First-principles data

Compound  Symmetry  System  Functional  Remark  Shortest distance from Te to its first shell of neighbours [Å]  Longest distance from Te to its first shell of neighbours [Å]
HfPtTe4  P2/m, #10  -  r²SCAN+D3(BJ)  -  2.714  2.881
ordered WTiSe0.5S0.5Te3  Pm, #6  -  rev-vdW-DF2  -  2.732  2.810
ordered PdTe0.5Se1.5  Pc, #7  under biaxial strain of -4.5% in the (001) plane, other dimensions fixed  rev-vdW-DF2  doubtful  2.615  2.685
ordered MoS0.75Te1.25  Cm, #8  -  r²SCAN+rVV10  -  2.700  2.736
Ge4Se3Te  Pm  -  r²SCAN+rVV10  -  2.720  2.775
PdPTe  Cm  -  DFT (LDA)  -  2.629  2.783
Mo2SSe2Te  P21/m  -  r²SCAN+D3(BJ)  -  2.711  2.718
Pb6S3SeTe2  C2/m, #12  -  DFT-PBE  -  3.220  3.251
ordered ZnSe0.5Te0.5  Pm, #6  -  DFT-r2SCAN  -  2.612  2.654
Te2As2S  C2/m, #12  -  PBE+D3(BJ)  -  2.707  3.017
Bi3SbSeTe5  Pm, #6  -  PBE+D3(BJ)  -  2.995  3.294
VPtTe4  P2/m, #10  -  PBE+D3(BJ)  -  2.679  2.744
NbPtSe2Te2  P2/m, #10  -  PBE+D3(BJ)  -  2.695  2.773
ordered CdSe0.5Te0.5  Cm, #8  -  DFT-PBEsol  -  2.777  2.817